Calculations on RbSeO2F [P21/m] with DFT-r2SCAN yield an EFG V$_{zz}$ (O) of 12.3 ×10²¹ V/m², an oxygen electric field gradient (EFG) asymmetry parameter of 0.49, a magnitude of the O quadrupole coupling constant of 7.60 MHz, a frequency of the uppermost O NQR line of 2.19 MHz, an EFG V$_{zz}$ (F) of 16.0 ×10²¹ V/m² and a fluorine electric field gradient (EFG) asymmetry parameter of 0.01. Calculations on AgBa$_{4}$Te$_{3}$ [Pmmm, orthorhombic] with r2SCAN+rVV10 yield an EFG V$_{zz}$ (Ag) of -6.38 ×10²¹ V/m² and a silver electric field gradient (EFG) asymmetry parameter of 0.09. With DFT-r2SCAN, we obtain for Sn$_{12}$AgCa$_{3}$ [P4/mmm, tetragonal] an EFG V$_{zz}$ (Ag) of -0.40 ×10²¹ V/m² and a silver electric field gradient (EFG) asymmetry parameter of 0.00. With DFT-r2SCAN, we obtain for Zn$_{2}$RuCa$_{2}$ [Immm, orthorhombic] an EFG V$_{zz}$ (Ca) of -2.20 ×10²¹ V/m², a calcium electric field gradient (EFG) asymmetry parameter of 0.92, a magnitude of the Ca quadrupole coupling constant of 2.17 MHz, a frequency of the uppermost Ca NQR line of 0.423 MHz, an EFG V$_{zz}$ (Ru) of 5.83 ×10²¹ V/m² and a ruthenium electric field gradient (EFG) asymmetry parameter of 0.27. Calculations on Mg2InSn3 [Cmmm] with DFT-r2SCAN yield an EFG V$_{zz}$ (Mg) of 0.41 ×10²¹ V/m², a magnesium electric field gradient (EFG) asymmetry parameter of 0.11, a magnitude of the Mg quadrupole coupling constant of 1.97 MHz, a frequency of the uppermost Mg NQR line of 0.590 MHz, an EFG V$_{zz}$ (In) of 6.22 ×10²¹ V/m² and an indium electric field gradient (EFG) asymmetry parameter of 0.65. Calculations on BeCsI$_{3}$ [C2/m, monoclinic] with r2SCAN+rVV10 yield an EFG V$_{zz}$ (Cs) of 2.15 ×10²¹ V/m², a cesium electric field gradient (EFG) asymmetry parameter of 0.23, a magnitude of the Cs quadrupole coupling constant of 0.178 MHz, a frequency of the uppermost Cs NQR line of 0.038 MHz, an EFG V$_{zz}$ (Be) of -0.166 ×10²¹ V/m² and a beryllium electric field gradient (EFG) asymmetry parameter of 0.74. With DFT-r2SCAN, we obtain for Pd$_{3}$MgP [P2$_{1}$/c, monoclinic] an EFG V$_{zz}$ (Mg) of -1.97 ×10²¹ V/m², a magnesium electric field gradient (EFG) asymmetry parameter of 0.59, a magnitude of the Mg quadrupole coupling constant of 9.46 MHz, a frequency of the uppermost Mg NQR line of 2.68 MHz, an EFG V$_{zz}$ (P) of -3.58 ×10²¹ V/m² and a phosphorus electric field gradient (EFG) asymmetry parameter of 0.82. Calculations on AlNaRb$_{2}$P$_{2}$ [Ibam, orthorhombic] with r2SCAN+rVV10 yield an EFG V$_{zz}$ (Rb) of -3.14 ×10²¹ V/m², a rubidium electric field gradient (EFG) asymmetry parameter of 0.46, a magnitude of the Rb quadrupole coupling constant of 10.1 MHz, a frequency of the uppermost Rb NQR line of 5.24 MHz, an EFG V$_{zz}$ (Na) of 1.32 ×10²¹ V/m² and a sodium electric field gradient (EFG) asymmetry parameter of 0.67. Calculations on InTl$_{3}$Cl$_{6}$ [P4$_{2}$/m, tetragonal] with r2SCAN+rVV10 yield an EFG V$_{zz}$ (In) of -1.13 ×10²¹ V/m², an indium electric field gradient (EFG) asymmetry parameter of 0.03, a magnitude of the In quadrupole coupling constant of 21.1 MHz and a frequency of the uppermost In NQR line of 3.52 MHz. With DFT-r2SCAN, we obtain for Sc$_{3}$BBi [Cmmm, orthorhombic] an EFG V$_{zz}$ (B) of -0.07 ×10²¹ V/m², a boron electric field gradient (EFG) asymmetry parameter of 0.27, a magnitude of the B quadrupole coupling constant of 0.070 MHz, a frequency of the uppermost B NQR line of 0.035 MHz, an EFG V$_{zz}$ (Bi) of 3.86 ×10²¹ V/m² and a bismuth electric field gradient (EFG) asymmetry parameter of 0.49. Calculations on CsK$_{2}$MnP$_{2}$O$_{8}$ [C2/m, monoclinic] with r2SCAN+U yield an EFG V$_{zz}$ (Cs) of -6.03 ×10²¹ V/m², a cesium electric field gradient (EFG) asymmetry parameter of 0.40, a magnitude of the Cs quadrupole coupling constant of 0.500 MHz, a frequency of the uppermost Cs NQR line of 0.105 MHz, an EFG V$_{zz}$ (K) of -0.33 ×10²¹ V/m² and a potassium electric field gradient (EFG) asymmetry parameter of 0.44. Calculations on MnW$_{3}$B$_{3}$ [Cmcm, orthorhombic] with DFT-r2SCAN yield an EFG V$_{zz}$ (Mn) of 1.07 ×10²¹ V/m², a manganese electric field gradient (EFG) asymmetry parameter of 0.74, a magnitude of the Mn quadrupole coupling constant of 8.53 MHz and a frequency of the uppermost Mn NQR line of 2.36 MHz. With r2SCAN+rVV10, we obtain for EuTlI$_{3}$ [Cmcm, orthorhombic] an EFG V$_{zz}$ (Tl) of 6.07 ×10²¹ V/m², a thallium electric field gradient (EFG) asymmetry parameter of 0.38, an EFG V$_{zz}$ (Eu) of 1.93 ×10²¹ V/m², a europium electric field gradient (EFG) asymmetry parameter of 0.32, a magnitude of the Eu quadrupole coupling constant of 42.1 MHz and a frequency of the uppermost Eu NQR line of 12.4 MHz. Calculations on Ga$_{3}$Co$_{4}$Sc$_{2}$ [C2/m, monoclinic] with DFT-r2SCAN yield an EFG V$_{zz}$ (Sc) of 1.70 ×10²¹ V/m², a scandium electric field gradient (EFG) asymmetry parameter of 0.06, a magnitude of the Sc quadrupole coupling constant of 9.06 MHz and a frequency of the uppermost Sc NQR line of 1.94 MHz. Calculations on C$_{16}$H$_{11}$AgF$_{2}$N$_{3}$O$_{2}$P [P$\bar{1}$, triclinic] with r2SCAN+rVV10 yield an EFG V$_{zz}$ (Ag) of -20.0 ×10²¹ V/m², a silver electric field gradient (EFG) asymmetry parameter of 0.30, an EFG V$_{zz}$ (P) of -10.3 ×10²¹ V/m² and a phosphorus electric field gradient (EFG) asymmetry parameter of 0.46. Calculations on La2MgNi9 [R3m] with DFT-r2SCAN yield an EFG V$_{zz}$ (Mg) of 0.35 ×10²¹ V/m², a magnesium electric field gradient (EFG) asymmetry parameter of 0.00, a magnitude of the Mg quadrupole coupling constant of 1.67 MHz and a frequency of the uppermost Mg NQR line of 0.500 MHz. Calculations on Al$_{8}$Pd$_{4}$Ba [I4/mmm, tetragonal] with DFT-r2SCAN yield an EFG V$_{zz}$ (Ba) of 5.96 ×10²¹ V/m², a barium electric field gradient (EFG) asymmetry parameter of 0.00, a magnitude of the Ba quadrupole coupling constant of 34.0 MHz, a frequency of the uppermost Ba NQR line of 17.0 MHz, an EFG V$_{zz}$ (Pd) of -5.06 ×10²¹ V/m² and a palladium electric field gradient (EFG) asymmetry parameter of 0.14. With r2SCAN+rVV10, we obtain for SnHgCu$_{2}$Te$_{2}$S$_{2}$ [Fmm2, orthorhombic] an EFG V$_{zz}$ (Cu) of 2.01 ×10²¹ V/m², a copper electric field gradient (EFG) asymmetry parameter of 0.42, a magnitude of the Cu quadrupole coupling constant of 10.7 MHz, a frequency of the uppermost Cu NQR line of 5.50 MHz, an EFG V$_{zz}$ (Sn) of 3.52 ×10²¹ V/m² and a tin electric field gradient (EFG) asymmetry parameter of 0.29. Calculations on BeLi$_{6}$O$_{4}$ [P6$_{3}$mc, hexagonal] with DFT-r2SCAN yield an EFG V$_{zz}$ (Be) of -0.046 ×10²¹ V/m², a beryllium electric field gradient (EFG) asymmetry parameter of 0.00, a magnitude of the Be quadrupole coupling constant of 0.059 MHz and a frequency of the uppermost Be NQR line of 0.029 MHz. Calculations on pyrochlore Sn$_{2}$Tm$_{2}$O$_{7}$ with DFT-r2SCAN yield an EFG V$_{zz}$ (Sn) of 11.0 ×10²¹ V/m² and a tin electric field gradient (EFG) asymmetry parameter of 0.00. With DFT-r2SCAN, we obtain for Sn$_{2}$Ni$_{2}$VSc [Pmn2$_{1}$, orthorhombic] an EFG V$_{zz}$ (Sc) of 0.99 ×10²¹ V/m², a scandium electric field gradient (EFG) asymmetry parameter of 0.38, a magnitude of the Sc quadrupole coupling constant of 5.25 MHz, a frequency of the uppermost Sc NQR line of 1.11 MHz, an EFG V$_{zz}$ (V) of -1.91 ×10²¹ V/m² and a vanadium electric field gradient (EFG) asymmetry parameter of 0.28. With r2SCAN+rVV10, we obtain for CrY$_{2}$K$_{3}$Se$_{6}$ [C2/m, monoclinic] an EFG V$_{zz}$ (Y) of 2.24 ×10²¹ V/m², an yttrium electric field gradient (EFG) asymmetry parameter of 0.01, an EFG V$_{zz}$ (Cr) of -0.40 ×10²¹ V/m², a chromium electric field gradient (EFG) asymmetry parameter of 0.23, a magnitude of the Cr quadrupole coupling constant of 1.45 MHz and a frequency of the uppermost Cr NQR line of 0.733 MHz. With DFT-r2SCAN, we obtain for CoFe$_{5}$ [P$\bar{1}$, triclinic] an EFG V$_{zz}$ (Co) of 2.25 ×10²¹ V/m², a cobalt electric field gradient (EFG) asymmetry parameter of 0.22, a magnitude of the Co quadrupole coupling constant of 22.9 MHz and a frequency of the uppermost Co NQR line of 4.87 MHz. With DFT-r2SCAN, we obtain for Sn$_{2}$Al$_{3}$CrY$_{3}$ [P$\bar{6}$2m, hexagonal] an EFG V$_{zz}$ (Al) of -2.43 ×10²¹ V/m², an aluminum electric field gradient (EFG) asymmetry parameter of 0.05, a magnitude of the Al quadrupole coupling constant of 8.60 MHz, a frequency of the uppermost Al NQR line of 2.58 MHz, an EFG V$_{zz}$ (Sn) of -12.7 ×10²¹ V/m² and a tin electric field gradient (EFG) asymmetry parameter of 0.00. With r2SCAN+rVV10, we obtain for rhombohedral AuIn2Te [R-3m] an EFG V$_{zz}$ (In) of 0.94 ×10²¹ V/m², an indium electric field gradient (EFG) asymmetry parameter of 0.00, a magnitude of the In quadrupole coupling constant of 17.5 MHz, a frequency of the uppermost In NQR line of 2.92 MHz, an EFG V$_{zz}$ (Te) of 13.7 ×10²¹ V/m² and a tellurium electric field gradient (EFG) asymmetry parameter of 0.01. With DFT-r2SCAN, we obtain for Fe$_{3}$VTi$_{2}$ [P4/mmm, tetragonal] an EFG V$_{zz}$ (Ti) of -0.12 ×10²¹ V/m², a titanium electric field gradient (EFG) asymmetry parameter of 0.00, a magnitude of the Ti quadrupole coupling constant of 0.697 MHz, a frequency of the uppermost Ti NQR line of 0.149 MHz, an EFG V$_{zz}$ (V) of -0.17 ×10²¹ V/m² and a vanadium electric field gradient (EFG) asymmetry parameter of 0.00. With DFT-r2SCAN, we obtain for Sc2Au4ZnIn [R-3m] an EFG V$_{zz}$ (Sc) of 0.39 ×10²¹ V/m², a scandium electric field gradient (EFG) asymmetry parameter of 0.00, a magnitude of the Sc quadrupole coupling constant of 2.07 MHz, a frequency of the uppermost Sc NQR line of 0.444 MHz, an EFG V$_{zz}$ (Zn) of -1.33 ×10²¹ V/m² and a zinc electric field gradient (EFG) asymmetry parameter of 0.00. Calculations on MnTeS$_{4}$ [P2/m, monoclinic] with r2SCAN+rVV10 yield an EFG V$_{zz}$ (Mn) of -1.49 ×10²¹ V/m², a manganese electric field gradient (EFG) asymmetry parameter of 0.80, a magnitude of the Mn quadrupole coupling constant of 11.9 MHz, a frequency of the uppermost Mn NQR line of 3.24 MHz, an EFG V$_{zz}$ (Te) of 5.40 ×10²¹ V/m² and a tellurium electric field gradient (EFG) asymmetry parameter of 0.16. Calculations on NbTh$_{2}$B$_{6}$C$_{3}$ [P6/mmm, hexagonal] with DFT-r2SCAN yield an EFG V$_{zz}$ (C) of -0.94 ×10²¹ V/m² and a carbon electric field gradient (EFG) asymmetry parameter of 0.12. Calculations on YInGeS4 [P21] with r2SCAN+rVV10 yield an EFG V$_{zz}$ (Ge) of -2.51 ×10²¹ V/m², a germanium electric field gradient (EFG) asymmetry parameter of 0.92, a magnitude of the Ge quadrupole coupling constant of 11.9 MHz and a frequency of the uppermost Ge NQR line of 1.84 MHz. With r2SCAN+rVV10, we obtain for SnSbTeSe$_{2}$ [P2$_{1}$/m, monoclinic] an EFG V$_{zz}$ (Te) of 9.91 ×10²¹ V/m² and a tellurium electric field gradient (EFG) asymmetry parameter of 0.59. Calculations on Ni(NH$_{2}$SO$_{3}$)$_{2}$·4H$_{2}$O [P$\bar{1}$, triclinic] with r2SCAN+U+rVV10 yield an EFG V$_{zz}$ (N) of -6.59 ×10²¹ V/m², a nitrogen electric field gradient (EFG) asymmetry parameter of 0.60, a magnitude of the N quadrupole coupling constant of 3.26 MHz, a frequency of the uppermost N NQR line of 2.93 MHz, an EFG V$_{zz}$ (Ni) of 1.78 ×10²¹ V/m² and a nickel electric field gradient (EFG) asymmetry parameter of 0.91.